r²SCAN+rVV10 gives LaAuSnTe<sub>3</sub> (space group P2<sub>1</sub>/m) an Au-site V<sub>zz</sub> of 4.10 ×10²¹ V/m² and an asymmetry parameter η of the Au EFG tensor of 0.87.
r²SCAN+rVV10 gives an AuSn(0001)/AlSb(111)B stack (remark: this method failed a lab check: work of separation) an ideal work of separation (W<sub>sep</sub>) of 1.20 J/m2.
r2SCAN meta-GGA gives 197Au Mössbauer spectroscopy of AuZn<sub>13</sub> (space group C2/m) an Au quadrupole splitting of -0.37 mm/s, an Au-site V<sub>zz</sub> of -3.46 ×10²¹ V/m² and an asymmetry parameter η of the Au EFG tensor of 0.30.
r²SCAN+rVV10 gives 197Au Mössbauer spectroscopy of FrAuSiS<sub>3</sub> (space group C2/m) an Au quadrupole splitting of -6.16 mm/s, an Au-site V<sub>zz</sub> of -58.1 ×10²¹ V/m² and an asymmetry parameter η of the Au EFG tensor of 0.02.
r²SCAN+rVV10 gives AuAsAt (space group P-1) an Au-site V<sub>zz</sub> of 17.1 ×10²¹ V/m², an asymmetry parameter η of the Au EFG tensor of 0.68, an absolute value of the nuclear quadrupole coupling constant of gold of 226 MHz and a highest Au NQR frequency of 121 MHz.
HSE06 hybrid DFT predicts that LuTa<sub>6</sub>Cl<sub>18</sub> (space group R-3) has a calculated energy gap of 0.68 eV.
r²SCAN+rVV10 shifted to the HSE06 gap gives YAsOSe2 (space group P4/nmm) a RI at 589 nm of 1.99.
r²SCAN with HSE06 band edges gives a Ti<sub>Hf</sub> center in monoclinic hafnium dioxide (space group P2<sub>1</sub>/c) (at the chemical potential limit most favorable to the defect) (remark: further charges may be stable) a formation energy at the VBM for charge state 0 of 0.44 eV, a formation energy at the VBM for charge state -1 of 4.45 eV and a formation energy at the VBM for charge state -2 of 9.56 eV.
r2SCAN meta-GGA predicts that 193Ir Mössbauer spectroscopy of Y<sub>2</sub>IrGa<sub>8</sub> (space group P4/mmm) has an Ir quadrupole splitting of 0.29 mm/s, an Ir-site V<sub>zz</sub> of 1.90 ×10²¹ V/m² and an asymmetry parameter η of the Ir EFG tensor of 0.00.
r2SCAN meta-GGA gives Cu<sub>2</sub>ZnZrS<sub>4</sub> (space group I-42m) a polaron effective mass m<sub>p</sub>* (holes) of 4.1 mₑ.
r2SCAN meta-GGA gives Ba2PdPt3 (space group R-3m) a Pt-site V<sub>zz</sub> of -30.5 ×10²¹ V/m² and an asymmetry parameter η of the Pt EFG tensor of 0.02.
r2SCAN meta-GGA gives Rb<sub>5</sub>AuF<sub>8</sub> (space group I-4) an Au-site V<sub>zz</sub> of -16.9 ×10²¹ V/m², an asymmetry parameter η of the Au EFG tensor of 0.00, an absolute value of the nuclear quadrupole coupling constant of gold of 223 MHz and a highest Au NQR frequency of 112 MHz.
r²SCAN with HSE06 band edges gives Ba on Cs's site in Cs(NH3)NH2 (space group Pnma) (in equilibrium with the phases into which the crystal would decompose) (remark: further charges may be stable) a defect formation energy at mid-gap of -0.13 eV.
r²SCAN+SOC predicts that ScMnFe (space group Imma) has a MAE per unit volume of 0.25 MJ/m³ and a magnetic anisotropy energy (MAE) of 0.037 meV per magnetic atom.
r²SCAN+SOC predicts that Sn<sub>2</sub>VF<sub>6</sub> (space group C2/c) has a MAE per unit volume of 0.023 MJ/m³ and a magnetic anisotropy energy (MAE) of 0.020 meV per magnetic atom.
r2SCAN meta-GGA gives Hf<sub>3</sub>MnIr<sub>2</sub> (space group Cmmm) a distance to the convex hull of 51 meV/atom.
r²SCAN+SOC predicts that V<sub>6</sub>PtGa<sub>5</sub> (space group Immm) has a MAE per unit volume of 0.092 MJ/m³ and a magnetic anisotropy energy (MAE) of 0.016 meV per magnetic atom.
r²SCAN+rVV10 predicts that a NbPd<sub>3</sub>(001)/NbAs(001) stack (remark: the work of separation and contact potential missed their lab checks) has an ideal work of separation (W<sub>sep</sub>) of 2.86 J/m2 and a contact potential difference Φ(NbPd<sub>3</sub>) − Φ(NbAs) of 0.38 eV.
r2SCAN meta-GGA gives juangodoyite Na2Cu(CO3)2 (space group P21/c) (at 300 K) a lattice thermal conductivity κ<sub>l</sub> in the c direction of 1.8 W/mK.
r²SCAN with HSE06 band edges predicts that a Zr<sub>5</sub>Pb<sub>3</sub> contact on AlGaN<sub>2</sub>(000-1) (remark: this method failed its lab check) has an n-type SBH of 2.06 eV and a p-type SBH of 2.12 eV.
r²SCAN+rVV10 shifted to the HSE06 gap gives C<sub>4</sub>H<sub>10</sub>CaN<sub>8</sub>O<sub>6</sub> (space group P-1) an Abbe no. of 11.
r2SCAN meta-GGA predicts that ZrRu<sub>4</sub>Zn<sub>2</sub>Ge (space group P4/mmm) has a stiffness constant D in the magnon dispersion E = Dq² of 291 meV Å² and an exchange stiffness of 1.2 pJ/m.
r2SCAN meta-GGA gives HfOsSi (space group P-62m) an asymmetry parameter η of the Hf EFG tensor of 0.53, an Os-site V<sub>zz</sub> of 16.4 ×10²¹ V/m² and an asymmetry parameter η of the Os EFG tensor of 0.34.
HSE06 with a spin-orbit shift gives 1L-GeBi<sub>2</sub>Te<sub>4</sub>/1L-BiTeI (remark: unreliable, as it has next to no gap) a calculated bandgap of BiTeI of 0.974 eV and a calculated bandgap of GeBi<sub>2</sub>Te<sub>4</sub> of 0.532 eV.
r²SCAN with HSE06 band edges predicts that a Fe<sub>Hf</sub> center in Hf<sub>2</sub>ON<sub>2</sub> (space group I4/mmm) (at the chemical potential limit most favorable to the defect) has a formation energy at the VBM for charge state 0 of 3.35 eV, a formation energy at the VBM for charge state -1 of 4.71 eV and a formation energy at the VBM for charge state -2 of 7.52 eV.
r²SCAN+rVV10 with HSE06 band edges gives Pm-3m SrTiO3(100) on Fm-3m PbSe(100) (remark: this method missed its lab check) an electron barrier from PbSe into SrTiO<sub>3</sub> of 0.49 eV.
r²SCAN+rVV10 predicts that C<sub>3</sub>H<sub>10</sub>HgI<sub>3</sub>N (space group P2<sub>1</sub>/c) has an absolute value of the nuclear quadrupole coupling constant of mercury of 183 MHz and a highest Hg NQR frequency of 104 MHz.
r2SCAN meta-GGA predicts that Ti<sub>3</sub>Mn<sub>2</sub>Rh (space group P4/mmm) has a mean spins by Hirshfeld partitioning (Mn) of 1.00 μB.
HSE06+SOC gives CB electrons in Cs<sub>2</sub>(N<sub>3</sub>)Br (space group P4/mbm) a Seebeck coefficient at 900 K and a carrier concentration of 1e+18 cm⁻³ of -649 μV K⁻¹, a Seebeck coefficient at 900 K and a carrier concentration of 1e+19 cm⁻³ of -452 μV K⁻¹, a Seebeck coefficient at 900 K and a carrier concentration of 1e+20 cm⁻³ of -263 μV K⁻¹ and a Seebeck coefficient at 900 K and a carrier concentration of 1e+21 cm⁻³ of -109 μV K⁻¹.
r2SCAN meta-GGA gives TiTaCr (space group Amm2) a Curie–Weiss temperature of -367 K.
r²SCAN+SOC predicts that wurtz-kesterite Li<sub>2</sub>ZnSnSe<sub>4</sub> has an intrinsic carrier concentration at 900 K of 4.6e+14 cm^-3.
r²SCAN+SOC predicts that Ba2Fe4AsP3 (space group Amm2) has a MAE per unit volume of 0.033 MJ/m³ and a magnetic anisotropy energy (MAE) of 0.010 meV per magnetic atom.